First-principles data

Calculations on Ru2N (P42/mnm, tetragonal) with DFT-r2SCAN yield a volume per atom of 11.5 Å3/atom.
With DFT-r2SCAN, we obtain for ZrHfO4 (P2/c, monoclinic) (remark: doubtful) a mh* (harmonic average over directions) of 1.143 m₀.
Calculations on Co3AgCuIn (P3m1) with MACE-MPA-0 (machine-learned potential) (remark: without LO-TO splitting) yield a top zone-centre optical mode of 216 cm^-1.
Calculations on RbSrCrO3 (Cmce, orthorhombic) with PBE+U yield a total magnetic moment per atom of 0.00 Bohr magnetons per atom.
Calculations on nickel diarsenide (Fm-3m, cubic) (+1% [110] uniaxial strain) with MACE-MPA-0 (machine-learned potential) yield an E_strained − E_unstrained of 0.248 meV atom⁻¹ and a uniaxial stress σ (positive in tension) of 0.461 GPa.
With PBE0, we obtain for Al4AsSb3 (Cm, monoclinic) a theoretical band-gap energy of 2.12 eV.
Calculations on Sr2Zr7O16 (R-3, rhombohedral) with DFT-PBEsol yield a mh* (harmonic average over directions) of 3.073 m₀.
With SevenNet-l3i5 (machine-learned potential), we obtain for Co2Ni2PtSi3 (Pm) (remark: doubtful: it relaxed to a cell whose proportions differ from the given one's by over 8%) a formation enthalpy of -0.36 eV/atom.
With MACE-MPA-0 (machine-learned potential), we obtain for SnGe (R-3m, rhombohedral) (+3% (0001) biaxial strain) a volume per atom of 30.1 Å3/atom.
With DFT-PBEsol, we obtain for CsCr2P2 (I4/mmm, tetragonal) a total magnetic moment per atom of 0.89 Bohr magnetons per atom.
Calculations on hafnium tetrachloride (P2/c, monoclinic) (+2% [100] uniaxial strain) with PET-MAD-S 1.6+D3(BJ) (machine-learned potential) yield an E_strained − E_unstrained of 0.463 meV atom⁻¹ and a uniaxial stress σ (positive in tension) of 0.258 GPa.
With SevenNet-0 (machine-learned potential), we obtain for In5P3Sb2 (I-4m2, tetragonal) a formation enthalpy of -0.14 eV/atom.
Calculations on HfZrS2Se2 (Cm, monoclinic) with PBE+D3(BJ) yield a minimum first-shell distance around Se of 2.670 Å and a longest Se–neighbour distance in the first coordination sphere of 2.691 Å.
With DFT-PBE, we obtain for PbCdTe2 (P3m1) (at 2 GPa) a theoretical direct band gap of 1.388 eV.
Calculations on Ta2NbCN2 (Cm) (Cm order with 67% unlike pairs) with DFT-PBE yield a N(E) within ~0.4 eV of EF of 0.239 states/eV per atom and an energy relative to the Pm ordering of 4.428 meV atom⁻¹.
With DFT-PBE, we obtain for WMoSSe3 (P3m1, trigonal) a mh* (harmonic average over directions) of 0.915 m₀.